Simulation summary

formula, symmetry, method, lowest optical phonon at the zone centre (negative if imaginary) [cm⁻¹]
monoclinic PbSi₆CGe₆, Cm, PET-OMAD-S (machine-learned potential), 33.37
rhombohedral Y₂IrCu₃, R3̄m, GGA-PBEsol, 109.0